First-principles data

compound & space group & method & real part of the dielectric function at 633 nm & imaginary part of the dielectric constant at a wavelength of 633 nm \\
\hline
Hf$_2$ZrZn$_3$ & P4/mmm, No. 123 & r²SCAN & 6.6 & 27 \\
Hf$_4$SnC$_2$Sb & P$\bar{6}$m2, No. 187 & r²SCAN & -1.8 & 14 \\